First-principles data

amorphous ternary oxide containing gallium and zinc in a mole ratio of 1 to 1, O atom (neighbours Ga at 1.87 Å (which has 3 O), Zn at 1.91 Å (4 O), Zn at 1.96 Å (4 O); 2.74 Å from the defect) at an O vacancy holding one H (charge -1; as H on metal; the missing O was bonded to 2 Ga and 1 Zn; nearest metals Zn at 1.7 Å, Ga at 1.7 Å, Ga at 2.1 Å, Zn at 3.4 Å and Ga at 3.5 Å) by HSE06 ΔSCF on r2SCAN geometries (remark: not checked against measurements; a learned potential made the glass; metals trap two of the electrons; without the cell's charged background, about 0.2 eV higher per unit of positive charge) => ΔBE(O 1s) relative to the O mean in the defect-free film -0.88 eV